Calculated properties

r2SCAN run on L12 Pt3Sn (remark: metallic, and in good metals electrons carry most of the heat) finished: bulk over shear modulus = 3.45, longitudinal sound speed = 4.14 km/s, transverse sound speed = 1.89 km/s, mean sound speed = 2.13 km/s, Debye temperature = 251 K, minimum lattice thermal conductivity = 0.69 W/(m K)
HSE06 run on KGdO2 [R-3m] finished: theoretical least direct gap = 5.42 eV